Computed values

formula  method  remark  result
In adatom on free-standing single-layer hexagonal BN with a four-atom vacancy (one N plus its three nearest neighbours) and 6 O-substituted rim atoms  RPBE on r2SCAN+rVV10 geometries  not checked against measurements  barrier to cross the sheet from its landing position 1.51 eV
one K atom on a free-standing InSe monolayer missing one Se atom from its upper face  HSE06+rVV10 on r2SCAN+rVV10 geometries  not checked against measurements  activation energy for passing through the sheet from above, starting from the landing site 3.03 eV; through-layer migration barrier for an atom landing on the lower face, relative to its landing site 3.24 eV
one Li atom on a free-standing GaS monolayer missing one S atom from its upper face  HSE06+rVV10 on r2SCAN+rVV10 geometries  not checked against measurements  activation energy for passing through the sheet from above, starting from the landing site 1.50 eV; through-layer migration barrier for an atom landing on the lower face, relative to its landing site 1.63 eV
single V adatom on freestanding graphene with a four-atom hole (one C and its three neighbours) passivated by one H per rim atom (6 rim atoms)  rev-vdW-DF2 on r2SCAN+rVV10 geometries  not checked against measurements; may not be converged; leaving the opening costs more  barrier to cross the sheet from its landing position 0.46 eV
one Ga atom on free-standing monolayer 1H-MoS2 with O in place of one S of the upper face  rev-vdW-DF2 on r2SCAN+rVV10 geometries  not checked against measurements  activation energy for passing through the sheet from above, starting from the landing site 5.49 eV; through-layer migration barrier for an atom landing on the lower face, relative to its landing site 5.09 eV
Ta (single atom) / free-standing 1L h-BN with tetravacancy (1 N + 3 adjacent atoms missing)  r2SCAN+rVV10  not checked against measurements; the atom falls into the opening, which then holds it; leaving the opening costs more  barrier to cross the sheet from its landing position 0.00 eV
one Cr atom on free-standing graphene with a four-atom hole (one C and its three neighbours) whose 6 rim atoms each carry one H  RPBE on r2SCAN+rVV10 geometries  not checked against measurements; a lower path may be missing; may not be converged; leaving the opening costs more  barrier to cross the sheet from its landing position 0.33 eV
one Au atom on suspended single-layer 1T-PtSe2 with a closest-spaced pair of V_Se, one per face  HSE06+rVV10 on r2SCAN+rVV10 geometries  not checked against measurements; leaving the opening costs more  barrier to cross the sheet from its landing position 2.06 eV
single Nb adatom on a free-standing pristine 1H-WSe2 monolayer  HSE06+rVV10 on r2SCAN+rVV10 geometries  not checked against measurements; a trap on the path costs more to leave; assumes that the spin changes freely  barrier to cross the sheet from its landing position 0.89 eV
single Fe atom on freestanding 1T-PtS2 monolayer with one S vacancy in the top S layer  RPBE on r2SCAN+rVV10 geometries  not checked against measurements; assumes that the spin changes freely  activation energy for passing through the sheet from above, starting from the landing site 1.82 eV; through-layer migration barrier for an atom landing on the lower face, relative to its landing site 1.31 eV
one Ru atom on suspended single-layer 1T-HfSe2 with a closest-spaced pair of V_Se, one per face  r2SCAN+rVV10  not checked against measurements; the empty opening is metastable; leaving the opening costs more  barrier to cross the sheet from its landing position 1.52 eV
single Y atom on a freestanding h-BN sheet, one layer thick, with a divacancy  r2SCAN+rVV10  not checked against measurements; leaving the opening costs more  barrier to cross the sheet from its landing position 2.09 eV
one Ag atom on free-standing single-layer h-BN with one missing B atom, under 6% biaxial tensile strain  HSE06+rVV10 on r2SCAN+rVV10 geometries  not checked against measurements; leaving the opening costs more  barrier to cross the sheet from its landing position 0.62 eV
one Pd atom on free-standing single-layer h-BN with one missing B atom, under 2% biaxial tensile strain  r2SCAN+rVV10  not checked against measurements; leaving the opening costs more  barrier to cross the sheet from its landing position 1.32 eV
Sb single atom on defective free-standing 1H-WSe2 monolayer with one missing W atom  RPBE on r2SCAN+rVV10 geometries  not checked against measurements; a trap on the path costs more to leave; from below, a trap on the path costs more to leave; assumes that the spin changes freely; leaving the opening costs more  activation energy for passing through the sheet from above, starting from the landing site 1.30 eV; through-layer migration barrier for an atom landing on the lower face, relative to its landing site 1.30 eV
lone W atom on a free-standing graphene membrane with a 21.8° tilt grain boundary consisting of pentagons and heptagons  RPBE on r2SCAN+rVV10 geometries  not checked against measurements; assumes that the spin changes freely  barrier to cross the sheet from its landing position 2.42 eV
one In atom on a free-standing pristine HfS2 monolayer with the octahedral 1T structure  rev-vdW-DF2 on r2SCAN+rVV10 geometries  not checked against measurements; may not be converged  barrier to cross the sheet from its landing position 5.45 eV
lone nickel (Ni) atom on free-standing pristine monolayer 1H-WSe2, lattice stretched 6% in both in-plane directions  RPBE on r2SCAN+rVV10 geometries  not checked against measurements  barrier to cross the sheet from its landing position 0.79 eV
one nickel atom on free-standing monolayer 1H-MoSe2 with oxygen in place of one selenium of the upper face  r2SCAN+rVV10  not checked against measurements; the path crosses beside the opening; a trap on the path costs more to leave  activation energy for passing through the sheet from above, starting from the landing site 0.95 eV; through-layer migration barrier for an atom landing on the lower face, relative to its landing site 1.28 eV
Bi adatom on a free-standing 1H-WS2 monolayer with two neighbouring V_S2 column vacancies, top and bottom S missing in each  RPBE on r2SCAN+rVV10 geometries  not checked against measurements  barrier to cross the sheet from its landing position 5.28 eV
free-standing h-BN monolayer with one hexagonal ring removed and its 6 rim atoms each terminated with one H, plus one Cd adatom  RPBE on r2SCAN+rVV10 geometries  not checked against measurements  barrier to cross the sheet from its landing position 1.97 eV
Cr adatom on freestanding 1H-MoS2 (monolayer) with a triple S-column vacancy around one ring  HSE06+rVV10 on r2SCAN+rVV10 geometries  not checked against measurements; assumes that the spin changes freely; leaving the opening costs more  barrier to cross the sheet from its landing position 1.84 eV
one Sb atom on free-standing monolayer 1H-WS2 with a vacancy of one W and three of its S neighbours (cut from the upper face)  HSE06+rVV10 on r2SCAN+rVV10 geometries  not checked against measurements; leaving the opening costs more  activation energy for passing through the sheet from above, starting from the landing site 1.45 eV; through-layer migration barrier for an atom landing on the lower face, relative to its landing site 1.30 eV
one Cd atom on free-standing monolayer 1H-TaS2 with one S vacancy in the upper face  r2SCAN+rVV10 on rev-vdW-DF2 geometries  not checked against measurements; noisy, as this method makes the sheet falsely magnetic  activation energy for passing through the sheet from above, starting from the landing site 4.00 eV; through-layer migration barrier for an atom landing on the lower face, relative to its landing site 4.00 eV
lone tin atom on a free-standing one-layer 1H-MoS2 membrane with one missing S atom in the top face  rev-vdW-DF2 on r2SCAN+rVV10 geometries  not checked against measurements; assumes that the spin changes freely  activation energy for passing through the sheet from above, starting from the landing site 7.15 eV; through-layer migration barrier for an atom landing on the lower face, relative to its landing site 5.30 eV
one Cs atom on free-standing monolayer 1H-MoS2 with a 21.8° tilt boundary of pentagons and heptagons, with Mo-Mo bonds  RPBE on r2SCAN+rVV10 geometries  not checked against measurements  barrier to cross the sheet from its landing position 8.86 eV
single K atom on freestanding 1T-TiS2 monolayer with one S vacancy in the top S layer  HSE06+rVV10 on r2SCAN+rVV10 geometries  not checked against measurements  activation energy for passing through the sheet from above, starting from the landing site 4.73 eV; through-layer migration barrier for an atom landing on the lower face, relative to its landing site 4.71 eV
one K atom on free-standing monolayer 1H-MoS2 with one S vacancy in the upper face  r2SCAN+rVV10  not checked against measurements  activation energy for passing through the sheet from above, starting from the landing site 10.03 eV; through-layer migration barrier for an atom landing on the lower face, relative to its landing site 9.71 eV
one Mg atom on free-standing monolayer h-BN with a single N vacancy  r2SCAN+rVV10  not checked against measurements  activation energy for passing through the sheet from above, starting from the landing site 3.08 eV; through-layer migration barrier for an atom landing on the lower face, relative to its landing site 3.08 eV
Cu single atom on defective free-standing 1H-WS2 monolayer with one missing W atom  RPBE on r2SCAN+rVV10 geometries  not checked against measurements; leaving the opening costs more  barrier to cross the sheet from its landing position 0.07 eV
one Ru atom on free-standing monolayer 1H-MoS2 with one S vacancy in the top face, under 4% biaxial tensile strain  RPBE on r2SCAN+rVV10 geometries  not checked against measurements; from below, a trap on the path costs more to leave  activation energy for passing through the sheet from above, starting from the landing site 2.45 eV; through-layer migration barrier for an atom landing on the lower face, relative to its landing site 0.72 eV
single K atom on freestanding 1T-HfSe2 monolayer with one Se vacancy in the top Se layer  RPBE on r2SCAN+rVV10 geometries  not checked against measurements; may not be converged  activation energy for passing through the sheet from above, starting from the landing site 4.63 eV; through-layer migration barrier for an atom landing on the lower face, relative to its landing site 4.63 eV